Formula; Space group; Case; Theory; Result
HfCuTlS3; Cmcm; Bi replacing Hf, on 1 of 6 sublattice sites; r2SCAN; "lattice constant a 3.745 Å; lattice constant b 14.24 Å; lattice constant c 9.907 Å; mean distance from the doped site to its 6 nearest neighbours 2.767 Å; change in volume per atom 2.591 %"
Cu2ZnAl2; P2/c; Mg substituting for Zn, 1 in 6; r2SCAN; "lattice constant a 4.102 Å; lattice constant b 8.666 Å; lattice constant c 5.798 Å; mean distance from the doped site to its 12 nearest neighbours 2.755 Å; change in volume per atom 1.279 %"
AgMgCl3; P-31m; -; r2SCAN; "lattice constant a 6.605 Å; lattice constant c 6.084 Å; density 3.446 g/cm³; mean distance to the nearest neighbour 2.496 Å; shortest distance between two atoms 2.492 Å"
Sb4SeS2Te3; Cm; -; rev-vdW-DF2; "lattice constant a 7.171 Å; lattice constant b 4.138 Å; lattice constant c 19.49 Å; density 5.862 g/cm³; mean distance to the nearest neighbour 2.882 Å; mean distance from Se to its 3 nearest neighbours 2.831 Å"
LaBaS2F; P4/nmm; -; r2SCAN; "lattice constant a 4.231 Å; lattice constant c 14.61 Å; density 4.561 g/cm³; mean distance to the nearest neighbour 2.695 Å; shortest distance between two atoms 2.597 Å"
SnTiS2Se2; P-3m1; Al replacing Ti, on 1 of 4 sublattice sites; r2SCAN+D3(BJ); "lattice constant a 3.647 Å; lattice constant c 11.63 Å; mean distance from the doped site to its 6 nearest neighbours 2.456 Å; change in volume per atom -1.810 %"
AgTi2; I4/mmm; Pd replacing Ag, on 1 of 9 sublattice sites; r2SCAN; "lattice constant a 2.941 Å; lattice constant c 11.76 Å; mean distance from the doped site to its 12 nearest neighbours 2.893 Å; change in volume per atom -0.744 %"
YPtCuGa2; P4/nmm; Zr substituting for Y, 1 in 6; r2SCAN; "lattice constant a 4.099 Å; lattice constant c 10.43 Å; mean distance from the doped site to its 16 nearest neighbours 3.210 Å; change in volume per atom -1.258 %"
AlAgNiTa; F-43m; -; PBEsol; lattice constant a 6.186 Å
GaIr2Fe4Ge; P-4m2; Pb replacing Ga, on 1 of 4 sublattice sites; PBEsol; "lattice constant a 4.149 Å; lattice constant c 5.954 Å; mean distance from the doped site to its 8 nearest neighbours 2.653 Å; change in volume per atom 2.521 %"
Al4GaFe7; P-3m1; Cd replacing Al (next to 1 Al, 10 Fe and 3 Ga), on 1 of 12 sublattice sites; PBEsol; "lattice constant a 4.065 Å; lattice constant c 10.15 Å; mean distance from the doped site to its 14 nearest neighbours 2.713 Å; change in volume per atom 1.725 %"
CdAs2 (cadmium diarsenide); I4_122; Mg replacing Cd, on 1 of 8 sublattice sites; r2SCAN; "lattice constant a 8.039 Å; lattice constant c 4.695 Å; mean distance from the doped site to its 4 nearest neighbours 2.692 Å; change in volume per atom -0.558 %"
Al4Cu; I4/mmm; Ga replacing Al (next to 12 Al), on 1 of 20 sublattice sites; r2SCAN; "lattice constant a 2.808 Å; lattice constant c 18.80 Å; mean distance from the doped site to its 12 nearest neighbours 2.836 Å; change in volume per atom 0.274 %"
ScLa3O6; Amm2; F replacing O (next to 2 Sc), on 1 of 18 sublattice sites; HSE06; "lattice constant a 3.948 Å; lattice constant b 9.481 Å; lattice constant c 8.398 Å; mean distance from the doped site to its 2 nearest neighbours 2.111 Å; change in volume per atom 0.690 %"
GaPt6Ta; P4/mmm; -; r2SCAN; "lattice constant a 3.950 Å; lattice constant c 7.858 Å"
Ru4Ir5Co3; P3m1; -; PBEsol; "lattice constant a 2.677 Å; lattice constant c 25.16 Å"
AgCsPSe3; P2_1/c; S replacing P, on 1 of 4 sublattice sites; r2SCAN; "lattice constant a 6.848 Å; lattice constant b 12.70 Å; lattice constant c 10.56 Å; mean distance from the doped site to its 4 nearest neighbours 2.436 Å; change in volume per atom 1.002 %"
SrPtCuGa2; Cmme; -; r2SCAN; "lattice constant a 6.245 Å; lattice constant b 6.256 Å; lattice constant c 9.901 Å"
Ge7SSe3Te3; Cm; Bi replacing Te (site 2 of 3), on 1 of 12 sublattice sites; r2SCAN; "lattice constant a 7.825 Å; lattice constant b 3.995 Å; lattice constant c 23.07 Å; mean distance from the doped site to its 6 nearest neighbours 3.001 Å; change in volume per atom 0.454 %"
Ni3PtSi2; P4mm; Ge replacing Si (next to 5 Ni and 4 Pt), on 1 of 8 sublattice sites; r2SCAN; "lattice constant a 3.497 Å; lattice constant c 5.951 Å; mean distance from the doped site to its 9 nearest neighbours 2.477 Å; change in volume per atom 1.010 %"
RhMoNb14; P4/mmm; -; r2SCAN; "lattice constant a 6.528 Å; lattice constant c 6.556 Å"
Nb16Y2C9; R3m; distant dopant pair; r2SCAN; "lattice constant a 9.527 Å; lattice constant c 15.16 Å; shortest distance between the two Y atoms 5.095 Å"
SnGe2Te3; P3m1; -; r2SCAN+rVV10; "lattice constant a 4.257 Å; lattice constant c 11.07 Å; density 6.179 g/cm³; mean distance to the nearest neighbour 2.883 Å; mean spacing of the layers 11.07 Å"
GaMgNO; Pca2_1; -; HSE06; "lattice constant a 5.606 Å; lattice constant b 6.446 Å; lattice constant c 5.189 Å; density 4.393 g/cm³; mean distance to the nearest neighbour 1.945 Å; shortest distance between two atoms 1.917 Å"
Y5Ir2Ga; Fmmm; Ta substituting for Y (3-fold site), 1 in 20; r2SCAN; "lattice constant a 10.90 Å; lattice constant b 10.86 Å; lattice constant c 13.08 Å; mean distance from the doped site to its 3 nearest neighbours 2.570 Å; change in volume per atom -1.560 %"
CdZn3Se2Te2; Amm2; As substituting for Te (next to 2 Cd and 2 Zn), 1 in 8; r2SCAN; "lattice constant a 4.149 Å; lattice constant b 8.520 Å; lattice constant c 12.06 Å; mean distance from the doped site to its 4 nearest neighbours 2.487 Å; change in volume per atom -1.692 %"
GaInSSe; C2/m; -; r2SCAN+D3(BJ); "lattice constant a 10.68 Å; lattice constant b 3.851 Å; lattice constant c 10.12 Å"
h-Al2Ti; -; Co replacing Al (site 3 of 3), on 1 of 24 sublattice sites; r2SCAN; "lattice constant a 3.892 Å; lattice constant b 12.02 Å; lattice constant c 3.986 Å; mean distance from the doped site to its 12 nearest neighbours 2.750 Å; change in volume per atom -1.139 %"
In3Mg2; R-3m; -; r2SCAN; "lattice constant a 3.453 Å; lattice constant c 34.78 Å"
thortveitite-type scandium pyrosilicate; -; Pb replacing Sc, on 1 of 6 sublattice sites; r2SCAN; "lattice constant a 6.617 Å; lattice constant b 8.596 Å; lattice constant c 4.694 Å; mean distance from the doped site to its 6 nearest neighbours 2.376 Å; change in volume per atom 2.460 %"
V5S4; I4/m; Cl replacing S, on 1 of 12 sublattice sites; r2SCAN; "lattice constant a 8.937 Å; lattice constant c 3.172 Å; mean distance from the doped site to its 6 nearest neighbours 2.464 Å; change in volume per atom 0.288 %"
Ru2SrO6; P6_3/mcm; -; PBEsol; "lattice constant a 5.224 Å; lattice constant c 10.28 Å; density 5.271 g/cm³; mean distance to the nearest neighbour 1.991 Å; shortest distance between two atoms 1.924 Å"